Crystal; Symmetry; Case; Theory; Result
NaI₃; I4/mmm, No. 139; -; PBE+D3(BJ); mean Fermi velocity 11.49 10⁵ m/s
BaSrHf₂O₆; Fm3̄m, No. 225; -; SevenNet-l3i5 (machine-learned potential); bulk modulus 161 GPa
HfPtS4; P2/m; +2% biaxial strain in the (100) plane; PBE+D3(BJ); volume 20.2 Å³/atom
Na₂VO₃; Cmc2₁, No. 36; using the Na₂SiO₃ cell parameters; PBEsol; largest spin moment on one atom 0.877 μB
AuCu₂; P3̄m1, No. 164; -1% [0001] uniaxial strain; PET-OMAD-S (machine-learned potential); "energy relative to the unstrained cell 0.692 meV/atom; uniaxial stress, positive in tension -1.629 GPa"
antifluorite potassium hexachloroplatinate; Fm3̄m, No. 225; -; TPSS; electron effective mass 0.84 m_e
CdHgS₂; P3m1, No. 156; -; SevenNet-0 (machine-learned potential); volume 26.7 Å³/atom
W₃ZrSe₈; Pmm2, No. 25; uniaxial [001] strain of +1%, laterally clamped; PBEsol; theoretical band gap 0.00 eV